DFT results

At the HSE06 level, the potassium tin oxide K$_{2}$Sn$_{2}$O$_{3}$ (#155) shows a theoretical band gap E$_{g}$ of 1.67 eV.